First-principles data

When tetragonal NiDySb₂ (space group P4/nmm) is calculated with DFT-r2SCAN, the electric field gradient V_zz at Ni is 1.13 ×10²¹ V/m², the EFG asymmetry parameter η at the Ni site is 0.00, the magnitude of e²qQ/h at the Ni site is 4.44 MHz and the highest NQR transition frequency for Ni is 2.22 MHz.
We ran DFT-r2SCAN on ScRhPdSn (space group F-43m) and found that its Bader volume averaged over Sc sites is 10.2 Å3, its Bader volume averaged over Rh sites is 20.3 Å3, its Bader volume averaged over Pd sites is 19.1 Å3 and its Bader volume averaged over Sn sites is 18.2 Å3.
We ran DFT-r2SCAN on Nb5W4Mn (space group P4/mmm) and found that its density of states at the Fermi energy is 0.64 per eV per atom.
When rhombohedral InPd₃Sb₈ (space group R3̄) is calculated with r2SCAN+rVV10, the Drude plasma energy ħΩ_p is 3.84 eV, the Fermi-surface rms average of v_F is 5.45 ×10⁵ m/s, the figure of merit ρ_0λ is 19.2 ×10⁻¹⁶ Ω m², the smallest principal plasma frequency is 3.78 eV, the ħω_p (max) is 3.86 eV and the ρ × λ (best axis) is 19.1 ×10⁻¹⁶ Ω m².
When orthorhombic Co₅Sc₆ (space group Immm) is calculated with DFT-r2SCAN, the B_0 is 88 GPa.
When triclinic C₄H₄Br₂N₂ (space group P1̄) is calculated with r2SCAN+rVV10, the shortest C–H bond length is 1.08 Å, the shortest C–N bond length is 1.32 Å and the shortest C–Br bond length is 1.85 Å.
We ran DFT-r2SCAN on tetragonal In₄Pt₃RhSr₂ (space group P4̄m2) and found that its orbital-resolved DOS at E_F for Sr 4d (eV⁻¹ per Sr atom) is 0.33, its orbital-resolved DOS at E_F for Rh 4d (eV⁻¹ per Rh atom) is 0.36, its orbital-resolved DOS at E_F for Pt 5d (eV⁻¹ per Pt atom) is 0.20, its orbital-resolved DOS at E_F for In 5s (eV⁻¹ per In atom) is 0.069 and its orbital-resolved DOS at E_F for In 5p (eV⁻¹ per In atom) is 0.44.
We ran GW (G₀W₀@HSE06) on TeSe2 (space group R-3m) and found that its calculated lowest direct bandgap is 0.46 eV, its quasiparticle residue at the top of the valence band is 0.75, its Z factor at the conduction band edge is 0.77, its bandgap calculated with spin–orbit coupling (SOC) is 0.33 eV and its calculated minimum direct band gap with spin-orbit coupling is 0.33 eV.